DFT results

Within r²SCAN, LiPtGa2 (Fm-3m) (remark: not checked against measurements) is found to have a product ρλ of resistivity and mean free path (constant mean free path) of 11.0 ×10⁻¹⁶ Ω m².
LuAuGe (P6_3mc, No. 186) (r2SCAN lattice parameters and atomic positions) was studied in LAK, where its product ρλ of resistivity and mean free path (constant mean free path, along a) equals 107 ×10⁻¹⁶ Ω m², its product ρλ of resistivity and mean free path (constant mean free path, along c) equals 215 ×10⁻¹⁶ Ω m² and its product ρλ of resistivity and mean free path (constant mean free path, from the conductivity's mean over directions) equals 129 ×10⁻¹⁶ Ω m².
Within TASK, Pt7Cu (Fm-3m, No. 225) (remark: not checked against measurements) is found to have a product ρλ of resistivity and mean free path (constant mean free path) of 5.04 ×10⁻¹⁶ Ω m².
zirconium(I) bromide (R-3m, No. 166) (r2SCAN lattice parameters and atomic positions) was studied in LAK (remark: without dispersion, so weakly bound layers or chains may lie too far apart; its Fermi surface is small, so slight doping could change this greatly; it has a gap, or nearly one, in some functional, so may be no metal), where its product ρλ of resistivity and mean free path (constant mean free path, along a) equals 273 ×10⁻¹⁶ Ω m², its product ρλ of resistivity and mean free path (constant mean free path, along c) equals 12400 ×10⁻¹⁶ Ω m² and its product ρλ of resistivity and mean free path (constant mean free path, from the conductivity's mean over directions) equals 405 ×10⁻¹⁶ Ω m².
Within HSE06, Zr5Sb4 (P6_3/mcm, No. 193) (r2SCAN lattice parameters and atomic positions) is found to have a product ρλ of resistivity and mean free path (constant mean free path, along a) of 26.9 ×10⁻¹⁶ Ω m², a product ρλ of resistivity and mean free path (constant mean free path, along c) of 12.6 ×10⁻¹⁶ Ω m² and a product ρλ of resistivity and mean free path (constant mean free path, from the conductivity's mean over directions) of 19.5 ×10⁻¹⁶ Ω m².
CaBe2Ge2-type LaPt2Ge2 (r2SCAN lattice parameters and atomic positions) was studied in r2SCAN+SOC, where its product ρλ of resistivity and mean free path (constant mean free path, along a) equals 10.8 ×10⁻¹⁶ Ω m², its product ρλ of resistivity and mean free path (constant mean free path, along c) equals 63.9 ×10⁻¹⁶ Ω m² and its product ρλ of resistivity and mean free path (constant mean free path, from the conductivity's mean over directions) equals 14.9 ×10⁻¹⁶ Ω m².
LiZnGe (P-6m2) (r2SCAN structure) was studied in r2SCAN+SOC, where its product ρλ of resistivity and mean free path (constant mean free path, along a) equals 20.2 ×10⁻¹⁶ Ω m², its product ρλ of resistivity and mean free path (constant mean free path, along c) equals 52.2 ×10⁻¹⁶ Ω m² and its product ρλ of resistivity and mean free path (constant mean free path, from the conductivity's mean over directions) equals 25.4 ×10⁻¹⁶ Ω m².
MnP-type iridium monosilicide was studied in RPBE (remark: not checked against measurements; the phonons aren't converged; the lattice has imaginary phonons at 295 K in one or more functionals), where its product ρλ of resistivity and mean free path (constant mean free path, along a) equals 55.4 ×10⁻¹⁶ Ω m², its product ρλ of resistivity and mean free path (constant mean free path, along b) equals 8.16 ×10⁻¹⁶ Ω m², its product ρλ of resistivity and mean free path (constant mean free path, along c) equals 23.5 ×10⁻¹⁶ Ω m² and its product ρλ of resistivity and mean free path (constant mean free path, averaged over directions) equals 16.4 ×10⁻¹⁶ Ω m².
Ru9Zn7Sb8 (Fm-3m, No. 225) (r2SCAN lattice parameters and atomic positions) was studied in LAK, where its product ρλ of resistivity and mean free path (constant mean free path) equals 40.4 ×10⁻¹⁶ Ω m².
LaNi2Al3 (Cmcm, No. 63) (r2SCAN-optimized geometry, lattice parameters a > b > c) was studied in HSE06, where its product ρλ of resistivity and mean free path (constant mean free path, along a) equals 16.0 ×10⁻¹⁶ Ω m², its product ρλ of resistivity and mean free path (constant mean free path, along b) equals 20.2 ×10⁻¹⁶ Ω m², its product ρλ of resistivity and mean free path (constant mean free path, along c) equals 24.1 ×10⁻¹⁶ Ω m² and its product ρλ of resistivity and mean free path (constant mean free path, from the conductivity's mean over directions) equals 19.6 ×10⁻¹⁶ Ω m².
MoSi2-type Ti2Zn (r2SCAN lattice parameters and atomic positions) was studied in r²SCAN, where its product ρλ of resistivity and mean free path (constant mean free path, along a) equals 9.99 ×10⁻¹⁶ Ω m², its product ρλ of resistivity and mean free path (constant mean free path, along c) equals 13.9 ×10⁻¹⁶ Ω m² and its product ρλ of resistivity and mean free path (constant mean free path, from the conductivity's mean over directions) equals 11.0 ×10⁻¹⁶ Ω m².
Y3PbC (Pm-3m) (r2SCAN structure) was studied in r2SCAN+SOC, where its product ρλ of resistivity and mean free path (constant mean free path) equals 21.8 ×10⁻¹⁶ Ω m².
Sc3OsC4 (C2/m, No. 12) (relaxed using the r2SCAN functional, b the shortest axis and a the longest) was studied in r2SCAN+SOC, where its product ρλ of resistivity and mean free path (constant mean free path, from the conductivity's mean over directions) equals 32.0 ×10⁻¹⁶ Ω m².
SrSn (Cmcm) (r2SCAN structure, axes c < a < b) was studied in HSE06, where its product ρλ of resistivity and mean free path (constant mean free path, along a) equals 41.4 ×10⁻¹⁶ Ω m², its product ρλ of resistivity and mean free path (constant mean free path, along b) equals 78.8 ×10⁻¹⁶ Ω m², its product ρλ of resistivity and mean free path (constant mean free path, along c) equals 29.5 ×10⁻¹⁶ Ω m² and its product ρλ of resistivity and mean free path (constant mean free path, from the conductivity's mean over directions) equals 42.4 ×10⁻¹⁶ Ω m².
Within PBEsol, LaAlSi2 (P-3m1, No. 164) (r2SCAN lattice parameters and atomic positions) is found to have a product ρλ of resistivity and mean free path (constant mean free path, along a) of 17.0 ×10⁻¹⁶ Ω m², a product ρλ of resistivity and mean free path (constant mean free path, along c) of 117 ×10⁻¹⁶ Ω m² and a product ρλ of resistivity and mean free path (constant mean free path, from the conductivity's mean over directions) of 23.8 ×10⁻¹⁶ Ω m².
VIr3 (Pm-3m, No. 221) (r2SCAN lattice parameters and atomic positions) was studied in r2SCAN+SOC, where its product ρλ of resistivity and mean free path (constant mean free path) equals 11.1 ×10⁻¹⁶ Ω m².
Within PBEsol, Ca2InN (Cmcm) (r2SCAN structure, axes a < c < b) is found to have a product ρλ of resistivity and mean free path (constant mean free path, along a) of 16.4 ×10⁻¹⁶ Ω m², a product ρλ of resistivity and mean free path (constant mean free path, along b) of 437 ×10⁻¹⁶ Ω m², a product ρλ of resistivity and mean free path (constant mean free path, along c) of 30.9 ×10⁻¹⁶ Ω m² and a product ρλ of resistivity and mean free path (constant mean free path, from the conductivity's mean over directions) of 31.3 ×10⁻¹⁶ Ω m².
LaPdP (P6_3/mmc, No. 194) (r2SCAN lattice parameters and atomic positions) was studied in LAK, where its product ρλ of resistivity and mean free path (constant mean free path, along a) equals 63.8 ×10⁻¹⁶ Ω m², its product ρλ of resistivity and mean free path (constant mean free path, along c) equals 189 ×10⁻¹⁶ Ω m² and its product ρλ of resistivity and mean free path (constant mean free path, from the conductivity's mean over directions) equals 81.9 ×10⁻¹⁶ Ω m².
Within r²SCAN, BaAl2Ge2 (Pnma, No. 62) (r2SCAN cell and atomic positions, with c > a > b) (remark: its Fermi surface is small, so slight doping could change this greatly) is found to have a product ρλ of resistivity and mean free path (constant mean free path, along a) of 325 ×10⁻¹⁶ Ω m², a product ρλ of resistivity and mean free path (constant mean free path, along b) of 157 ×10⁻¹⁶ Ω m², a product ρλ of resistivity and mean free path (constant mean free path, along c) of 643 ×10⁻¹⁶ Ω m² and a product ρλ of resistivity and mean free path (constant mean free path, from the conductivity's mean over directions) of 272 ×10⁻¹⁶ Ω m².
MgIn3 (Pm-3m, No. 221) was studied in PBEsol (remark: not checked against measurements), where its product ρλ of resistivity and mean free path (constant mean free path) equals 9.31 ×10⁻¹⁶ Ω m².
SrIn4 (I4/mmm, No. 139) (r2SCAN lattice parameters and atomic positions) was studied in PBEsol, where its product ρλ of resistivity and mean free path (constant mean free path, along a) equals 22.0 ×10⁻¹⁶ Ω m², its product ρλ of resistivity and mean free path (constant mean free path, along c) equals 50.4 ×10⁻¹⁶ Ω m² and its product ρλ of resistivity and mean free path (constant mean free path, from the conductivity's mean over directions) equals 27.1 ×10⁻¹⁶ Ω m².
Within r2SCAN+SOC, Ti3Rh5 (Pbam, No. 55) (structure optimized with r2SCAN, axes chosen so that b > a > c) is found to have a product ρλ of resistivity and mean free path (constant mean free path, along a) of 23.2 ×10⁻¹⁶ Ω m², a product ρλ of resistivity and mean free path (constant mean free path, along b) of 16.1 ×10⁻¹⁶ Ω m², a product ρλ of resistivity and mean free path (constant mean free path, along c) of 18.8 ×10⁻¹⁶ Ω m² and a product ρλ of resistivity and mean free path (constant mean free path, from the conductivity's mean over directions) of 18.9 ×10⁻¹⁶ Ω m².
Within r2SCAN+SOC, 211 MAX phase Ta2AlC (r2SCAN lattice parameters and atomic positions) is found to have a product ρλ of resistivity and mean free path (constant mean free path, along a) of 10.4 ×10⁻¹⁶ Ω m², a product ρλ of resistivity and mean free path (constant mean free path, along c) of 54.0 ×10⁻¹⁶ Ω m² and a product ρλ of resistivity and mean free path (constant mean free path, from the conductivity's mean over directions) of 14.3 ×10⁻¹⁶ Ω m².
Within r2SCAN+SOC, YPd (Cmcm, No. 63) (remark: not checked against measurements) is found to have a product ρλ of resistivity and mean free path (constant mean free path, along a) of 12.2 ×10⁻¹⁶ Ω m², a product ρλ of resistivity and mean free path (constant mean free path, along b) of 22.8 ×10⁻¹⁶ Ω m², a product ρλ of resistivity and mean free path (constant mean free path, along c) of 8.89 ×10⁻¹⁶ Ω m² and a product ρλ of resistivity and mean free path (constant mean free path, averaged over directions) of 12.6 ×10⁻¹⁶ Ω m².
NbNiSi (Pnma, No. 62) (r2SCAN cell and atomic positions, with c > a > b) was studied in r2SCAN+SOC, where its product ρλ of resistivity and mean free path (constant mean free path, along a) equals 13.7 ×10⁻¹⁶ Ω m², its product ρλ of resistivity and mean free path (constant mean free path, along b) equals 25.1 ×10⁻¹⁶ Ω m², its product ρλ of resistivity and mean free path (constant mean free path, along c) equals 19.1 ×10⁻¹⁶ Ω m² and its product ρλ of resistivity and mean free path (constant mean free path, from the conductivity's mean over directions) equals 18.2 ×10⁻¹⁶ Ω m².
Cu3Au-type NaPb3 (r2SCAN lattice parameters and atomic positions) was studied in PBEsol, where its product ρλ of resistivity and mean free path (constant mean free path) equals 10.2 ×10⁻¹⁶ Ω m².
Within r²SCAN, LuNiSi2 (Cmcm, No. 63) (r²SCAN geometry, a < c < b setting) is found to have a product ρλ of resistivity and mean free path (constant mean free path, along a) of 13.1 ×10⁻¹⁶ Ω m², a product ρλ of resistivity and mean free path (constant mean free path, along b) of 19.5 ×10⁻¹⁶ Ω m², a product ρλ of resistivity and mean free path (constant mean free path, along c) of 12.0 ×10⁻¹⁶ Ω m² and a product ρλ of resistivity and mean free path (constant mean free path, from the conductivity's mean over directions) of 14.2 ×10⁻¹⁶ Ω m².
Within r²SCAN, Ir2Si (Pnma, No. 62) (r2SCAN cell and atomic positions, with c > a > b) is found to have a product ρλ of resistivity and mean free path (constant mean free path, along a) of 15.4 ×10⁻¹⁶ Ω m², a product ρλ of resistivity and mean free path (constant mean free path, along b) of 15.9 ×10⁻¹⁶ Ω m², a product ρλ of resistivity and mean free path (constant mean free path, along c) of 22.5 ×10⁻¹⁶ Ω m² and a product ρλ of resistivity and mean free path (constant mean free path, from the conductivity's mean over directions) of 17.4 ×10⁻¹⁶ Ω m².
Within LAK, Zr3Al3C5 (P63/mmc) (r2SCAN structure) is found to have a product ρλ of resistivity and mean free path (constant mean free path, along a) of 22.5 ×10⁻¹⁶ Ω m², a product ρλ of resistivity and mean free path (constant mean free path, along c) of 1560 ×10⁻¹⁶ Ω m² and a product ρλ of resistivity and mean free path (constant mean free path, from the conductivity's mean over directions) of 33.5 ×10⁻¹⁶ Ω m².
Within LAK, D022 TaGa3 (r2SCAN lattice parameters and atomic positions) is found to have a product ρλ of resistivity and mean free path (constant mean free path, along a) of 50.4 ×10⁻¹⁶ Ω m², a product ρλ of resistivity and mean free path (constant mean free path, along c) of 39.1 ×10⁻¹⁶ Ω m² and a product ρλ of resistivity and mean free path (constant mean free path, from the conductivity's mean over directions) of 46.0 ×10⁻¹⁶ Ω m².
Within r²SCAN, orthorhombic osmium diboride (r²SCAN geometry, a < c < b setting) is found to have a product ρλ of resistivity and mean free path (constant mean free path, along a) of 18.4 ×10⁻¹⁶ Ω m², a product ρλ of resistivity and mean free path (constant mean free path, along b) of 12.5 ×10⁻¹⁶ Ω m², a product ρλ of resistivity and mean free path (constant mean free path, along c) of 16.7 ×10⁻¹⁶ Ω m² and a product ρλ of resistivity and mean free path (constant mean free path, from the conductivity's mean over directions) of 15.4 ×10⁻¹⁶ Ω m².
LaRh3B2 (P6/mmm, No. 191) (r2SCAN lattice parameters and atomic positions) was studied in LAK, where its product ρλ of resistivity and mean free path (constant mean free path, along a) equals 22.5 ×10⁻¹⁶ Ω m², its product ρλ of resistivity and mean free path (constant mean free path, along c) equals 5.30 ×10⁻¹⁶ Ω m² and its product ρλ of resistivity and mean free path (constant mean free path, from the conductivity's mean over directions) equals 10.8 ×10⁻¹⁶ Ω m².